Calculated properties

Within r²SCAN-D4//ωB97X-D3(BJ), the gas-phase dissociative ionization e⁻ + SiMe3(O2CH) → SiMe3⁺ + O2CH + 2 e⁻ (remark: not checked against measurements) is found to have a thermochemical threshold energy at 0 K of 11.24 eV.
the gas-phase dissociative ionization e⁻ + GeMeCl2 → GeCl2⁺ + CH3 + 2 e⁻ was studied in ωB97M-V//ωB97X-D3(BJ) (remark: not checked against measurements), where its thermochemical threshold energy at 0 K equals 11.34 eV.
Within r²SCAN-D4//ωB97X-D3(BJ), the gas-phase ion-pair formation e⁻ + SnMe3(CH2tBu) → SnMe2(CH2tBu)⁺ + CH3⁻ + e⁻ (remark: not checked against measurements) is found to have a thermochemical threshold energy at 0 K of 8.90 eV.
Within r²SCAN-D4//ωB97X-D3(BJ), the gas-phase dissociative electron attachment e⁻ + SnMe(OMe)3 → Sn(OMe)3⁻ + CH3 (remark: not checked against measurements) is found to have a thermochemical threshold energy at 0 K of -0.43 eV.
the gas-phase dissociative electron attachment e⁻ + MoCl5(OMe2) → MoCl5⁻ + Me2O was studied in B2GP-PLYP-D3(BJ)//ωB97X-D3(BJ) (remark: not checked against measurements), where its thermochemical threshold energy at 0 K equals -3.26 eV.
the gas-phase ion-pair formation e⁻ + LuOCl → LuCl⁺ + O⁻ + e⁻ was studied in ωB97M-V//ωB97X-D3(BJ) (remark: not checked against measurements), where its thermochemical threshold energy at 0 K equals 11.18 eV.
the gas-phase dissociative electron attachment e⁻ + ZnMe(NHtBu) → Zn(NHtBu)⁻ + CH3 was studied in r²SCAN-D4//ωB97X-D3(BJ) (remark: not checked against measurements), where its thermochemical threshold energy at 0 K equals 1.81 eV.
Within PBE0-D3(BJ)//ωB97X-D3(BJ), the gas-phase electron-impact dissociative ionization e + MoCl5(NH2) → MoCl5⁺ + NH2 + 2e (remark: not checked against measurements) is found to have a thermochemical threshold energy at 0 K of 10.55 eV.